DFT results

* rock-salt LaSe in Fm-3m: DFT-r2SCAN heat of formation -2.26 eV/atom [observed: formation enthalpy = -2.099 eV/atom (cubic, 298 K)]
* BaAg2Ge2 in I4/mmm: DFT-r2SCAN crystallographic density Dx 7.20 g/cm3, signed distance to the hull of all other phases (positive above) 17 meV/atom, cohesive energy 3.47 eV/atom, DOS(EF) 0.35 per eV per atom
* SiO2: α-quartz with 1 N and 3 H added, in charge state +1, structure 74dbec: PBEsol E − E_initial -5.96 eV
* Na2SnTeO6 in P-31c: DFT-r2SCAN theoretical energy gap 3.21 eV